Simulation summary

CHf$_2$N$_3$Ti$_2$ in R$\bar{3}$m, neutral titanium-on-hafnium antisite (TiHf), 32-atom cell, from the pure elements / rSCAN (remark: doubtful: it includes the strain energy of another functional's geometry) / defect formation energy: -0.02 eV
BaCaS$_2$ in R$\bar{3}$m, (11$\bar{2}$0) surface plane, 6.3 Å film / DFT (PBEsol) / ionization potential: 3.71 eV